DFT (r2SCAN) run on rhombohedral Na2Mg(CO3)2 (R-3, #148) finished: volumetric mass density = 2.77 g/cc, decomposition energy (negative if stable) = -9 meV atom⁻¹, cohesive energy per atom = 5.32 eV atom⁻¹ [experiment: density 2.729 g/cm³ (288 K)]
DFT (r2SCAN) run on monoclinic La2IrO6 (P21/c, #14) finished: volumetric mass density = 7.12 g/cc, decomposition energy (negative if stable) = -31 meV atom⁻¹, cohesive energy per atom = 6.03 eV atom⁻¹